First-principles data

crystal  symmetry  case  theory  remark  result
Nb₂Ru₆B  Fm-3m  Ta_Nb defect, substitution level 1/8  r2SCAN+SOC  -  substitution energy -0.20 eV
HfWSi₂C₄  P3m1  -  PET-MAD-S 1.6 (machine-learned potential)  without LO-TO splitting  highest zone-center phonon 802 cm⁻¹
Zr₃Au₃Cu₂  P-62m  Nb_Zr defect, substitution level 1/9  r²SCAN  -  lattice constant a 6.921 Å; lattice constant c 3.427 Å; mean distance from the doped site to its 10 nearest neighbours 2.780 Å; change in volume per atom -1.239 %
Mg₂TaN₃  C2/m  -  r²SCAN  -  formation energy -1.32 eV per atom